crystal & symmetry & system & theory & remark & result \\
\hline
YMnSi & No. 129 & - & PBEsol & - & volume 17.7 Å³/atom \\
Li$_{2}$InPTe & No. 123 & - & revPBE+SOC & - & density of states within about 0.2 eV of the Fermi level 0.260 states/eV per atom \\
ScInGa$_{2}$O$_{6}$ & No. 146 & (0001)-plane biaxial strain: -1.5% & PBE0 & - & calculated band gap 5.36 eV \\
Sn$_{3}$Sb$_{4}$ & No. 227 & at a pressure of 3 GPa & PBE & doubtful: it includes the strain energy of another functional's geometry & enthalpy relative to the P63/m structure 184.1 meV/atom \\
Y2BiO2 & I4/mmm & - & LDA & without LO-TO splitting & top optical phonon 559 cm-1 \\
ordered Sn$_{0.5}$Ge$_{0.5}$S & - & sheet, lattice fixed to that of SnGeSe$_{2}$ & rev-vdW-DF2 & - & ionization energy 5.49 eV \\
Ge$_{2}$SiC & No. 25 & +2% uniaxial deformation along [010], cell otherwise fixed & PBE & - & mean distance to the nearest neighbour 2.095 Å; shortest distance from Ge to its first shell of neighbours 2.159 Å; longest distance from Ge to its first shell of neighbours 2.529 Å \\
cubic Laves phase SrIr$_{2}$ & - & - & PBEsol & without LO-TO splitting & top optical phonon 197 cm-1 \\
ordered Sn$_{0.25}$Si$_{0.75}$O$_{2}$ & No. 12 & (010)-plane biaxial strain: -3% & r²SCAN & - & calculated band gap 4.66 eV \\
In4Ga2P3As3 & Cm & +3% biaxial strain in the (001) plane & rSCAN & - & calculated band gap 0.41 eV \\
ordered Ge$_{0.875}$Si$_{0.125}$ & No. 35 & (001)-plane biaxial strain: -1% & GFN1-xTB (tight binding) & - & volume 23.7 Å³/atom \\
TaMoSe$_{4}$ & No. 187 & (0001)-plane biaxial strain: -1.5% & vdW-DF-cx & - & density of states within about 0.2 eV of the Fermi level 0.437 states/eV per atom \\